Simulation summary

With MACE-MPA-0 (machine-learned potential), we obtain for MgTi2C (R3m) a VRH shear modulus G of 43.40 GPa, a Young's modulus (Voigt–Reuss–Hill average) of 114.6 GPa, a single-crystal elastic constant C11 of 196.7 GPa, a single-crystal elastic constant C12 of 102.1 GPa, a single-crystal elastic constant C13 of 58.89 GPa and a single-crystal elastic constant C33 of 148.6 GPa.